Formula; Symmetry; System; Method; Result
GaHfN2; P2/m, No. 10; -; r2SCAN meta-GGA; calculated energy gap 0.0 eV
Sc2WNiOs4B2; P4/mbm, No. 127; -; r2SCAN meta-GGA; "shear modulus 150 GPa; Young's modulus of elasticity 380 GPa"
MoNi2Cu; Pmmm, No. 47; -; r2SCAN meta-GGA; atomic volume 12 Å^3/atom
MnFeVO5; Cmc21, No. 36; -; r2SCAN+U; E_f -2.1 eV atom⁻¹
Na3TbHfO5; P4/nmm, No. 129; -; r2SCAN meta-GGA; E_f -2.6 eV atom⁻¹
AuBe12; I4/mmm, No. 139; -; r2SCAN meta-GGA; "density 4.44 g cm⁻³; formation energy ΔEcp relative to the most competing phases 128 meV atom⁻¹; cohesive energy 3.68 eV atom⁻¹; DOS at EF 0.23 per eV per atom"
Bi4O2(SO4)S3; P-1, No. 2; -; r2SCAN+rVV10; atomic volume 18 Å^3/atom
TiTaMn4; P63mc, No. 186; -; DFT (PBEsol); "shear modulus 69 GPa; Young's modulus of elasticity 191 GPa"
TeO2; P212121, No. 19; -; diffusion Monte Carlo on cohesion (with LDA's fixed nodes, against r2SCAN+rVV10); ΔE_coh (DMC − DFT) -0.37 eV atom⁻¹
ThMnAsN; P4/nmm, No. 129; -; r2SCAN meta-GGA; atomic volume 19 Å^3/atom
Ti2Se5; R-3m, No. 166; -; r2SCAN+rVV10; E_f -0.9 eV atom⁻¹
Na7CaTi8Te16; P-3m1, No. 164; (10-11) surface plane; r2SCAN meta-GGA; surface energy γ 0.3 J/m²
BaSnNbN3; C2; -; r2SCAN meta-GGA; E_f -0.9 eV atom⁻¹
B20 FeSi; -; -; r2SCAN meta-GGA; atomic volume 11 Å^3/atom
IrO(OH); Pmn21; -; HSE06 hybrid DFT; calculated Eg^dir 3.48 eV
ScPdAs; Pnma; -; r2SCAN meta-GGA; magnetic moment per atom 0.0 μB/atom